Simulation summary

We ran phonons at Γ and the response to a field (r2SCAN) on trigonal BiCuTe2 (#156) (temperature: 300, bands: hse06, carriers: holes, doping: 19) and found that its relative permittivity εr (static, AMSET input) is 112.6 and its effective PO phonon energy ħω_PO is 13 meV.
When antifluorite Li2S (Fm-3m) (temperature: 300, grain: 20, mass of: S, mass: 16.0) is calculated with Boltzmann equation in the hybrid HSE06, with S's mass set to 16, the κC/(κP + κC) at T = 300 K (phonon BTE, HSE06, mass substitution on one element) is 2.15 %, the 4ph share of the total scattering rate of heat-carrying phonons at 300 K (HSE06 phonon BTE, mass substitution on one element) is 15.5 %, the phonon mean free path at 50% cumulative lattice thermal conductivity at 300 K (BTE, HSE06, one element's mass changed) is 15.4 nm, the κL along a at 300 K (HSE06 BTE, one element's mass changed) is 14.50 W/m-K, the lattice thermal conductivity along the b axis at 300 K from the Boltzmann transport equation in HSE06 with the atomic mass of one element changed is 14.50 W/m-K and the lattice thermal conductivity along the c axis at 300 K (BTE, HSE06) with the atomic mass of one element altered is 14.50 W/m-K.